| Formula | Symmetry | System | Method | γ_surf [J m-2] |
|---|---|---|---|---|
| monoclinic BHO2 | P21, no. 4 | (0 0 1) facet | r²SCAN | 0.3 |
| orthorhombic ordered Ta0.5Nb0.5As | Imm2, no. 44 | (1 1 0) facet | r2SCAN+rVV10 | 2.3 |
| Nb4CN3 | P3m1 | (10-10) surface | GGA-PBEsol | 2.2 |
| orthorhombic CsGaPPrS2 | Cmcm, no. 63 | (1 3 0) facet | r2SCAN+rVV10 | 0.5 |